At the r2SCAN level, Mo2GaC in P-6m2 (+2.25% shear strain between [1-100] and [11-20]) shows a mean Fermi velocity of 3.805 10⁵ m/s, an energy relative to the unstrained cell of 1.882 meV/atom and a shear stress of 1.843 GPa. According to MACE-MPA-0 (machine-learned potential), CuAgSb2N4 in I-4 (remark: without LO-TO splitting) has a highest zone-center phonon frequency of 515 cm-1. According to mBEEF, C34H20F4O2 in P-1 (at 6 GPa) (remark: doubtful) has a mean electron effective mass of 1.98 m_e. According to PBEsol, ScRhInAl₄ in P4/mmm, tetragonal has an elastic constant C33 of 189.5 GPa, an elastic constant C44 of 55.87 GPa, a Poisson's ratio (Hill average) of 0.257, a longitudinal speed of sound in a polycrystal of 6.048 km/s, a transverse speed of sound in a polycrystal of 3.460 km/s and an elastic Debye temperature of 440.6 K. At the PET-OMAD-S (machine-learned potential) level, ordered PbS₀.₄Se₀.₄Te₀.₂ in C2/m, monoclinic (under uniaxial strain of -1.5% in the [010] direction) shows a volume of 28.0 Å³/atom. According to PBEsol0, SiSe₂ in P6₃22, hexagonal has a calculated smallest direct gap of 2.128 eV. At the HSE06 level, Hf₃Zr₃PtSb₂ in P-62m, hexagonal ((0001) plane strained biaxially by -1%) shows a volume of 21.2 Å³/atom. According to r2SCAN, Ag2HfTeO6 in R3 has a formation energy of -1.65 eV/atom. At the PBEsol level, B₃Al₃As₂Sb₄ in P3m1, trigonal shows a density of states within about 0.4 eV of the Fermi level of 0.224 states/eV per atom, a shear modulus (Hill average) of 27.40 GPa, a Young's modulus (Hill average) of 72.44 GPa, an elastic constant C11 of 86.98 GPa, an elastic constant C12 of 49.99 GPa and an elastic constant C13 of 44.08 GPa. According to HSEsol, Mn₃Co₂PtNi₂ in Fmm2, orthorhombic ((001) plane strained biaxially by -1.2%) has a calculated band gap of 0.00 eV. According to HSE06, LuLiSn2 in P4/nmm (on the lattice of LuZnSn2) has a density of states within about 0.2 eV of the Fermi level of 0.429 states/eV per atom. According to PBEsol, Sr₂Ni₃Ag₄ in Fmmm, orthorhombic has a lowest optical phonon at the zone centre (negative if imaginary) of 38.98 cm⁻¹. According to HISS+SOC, CsZn₂I₅ in C2, monoclinic has a mean electron effective mass of 0.36 m_e. According to HSE06+D3, HgGaCl₄ in P-1, triclinic has a longest distance from Hg to its first shell of neighbours of 2.574 Å. At the HSE06+D3 level, C₁₄H₁₂Cl₆Si₂ in P-1, triclinic shows a lattice constant a of 6.440 Å, a lattice constant b of 8.660 Å, a lattice constant c of 9.493 Å, a density of 1.607 g/cm³, a mean distance to the nearest neighbour of 1.318 Å and a shortest distance from H to its first shell of neighbours of 1.082 Å. According to PBEsol, VNi₆Si in P4/mmm, tetragonal has a density of states within about 0.2 eV of the Fermi level of 0.769 states/eV per atom, a shear modulus (Hill average) of 111.7 GPa, a Young's modulus (Hill average) of 289.9 GPa, an elastic constant C11 of 342.6 GPa, an elastic constant C12 of 184.2 GPa and an elastic constant C13 of 190.5 GPa. At the WC level, Sr2ScRuO6 in P-1 (on the lattice of Sr2LaRuO6) shows a net magnetic moment of 0.29 μB/atom. At the HSE06 level, Sc₂AsS in R-3m, rhombohedral shows a formation energy of -1.84 eV/atom. According to PBEsol, Nb4W5Ta in P4/mmm has a volume of 16.5 Å³/atom. At the PBEsol level, KTl2TaSe4 in I-42m (on the lattice of RbTl2TaSe4) shows a bulk modulus of 17 GPa. According to PBEsol, K2NiF4-type Ca₂GeO₄ ((001) biaxial strain, ε_∥ = +1.5%, ε_⊥ = 0) has a calculated band gap of 2.97 eV. According to r2SCAN, In₄N₃P in Cc, monoclinic has a density of 6.212 g/cm³, a mean distance to the nearest neighbour of 2.214 Å, a lattice constant a of 7.355 Å, a lattice constant b of 12.90 Å, a lattice constant c of 7.019 Å and a β of the conventional cell of 121.3 °. According to SCAN, Ca₄AgAuO₆ in Cmcm, orthorhombic (under an applied pressure of 20 GPa) has a calculated band gap of 1.63 eV. At the optB88-vdW level, Ti₅SnGa₂O₂ in Amm2, orthorhombic shows a density of states within about 0.2 eV of the Fermi level of 0.570 states/eV per atom.